Calculated properties

Formula, Space group, System, Functional, Remark, ΔEf [eV]
Ga6Al2P5As3, Pm, "neutral P interstitial, 32-atom cell, from the pure elements", DFT-HSE06, doubtful: it includes the strain energy of another functional's geometry, 3.35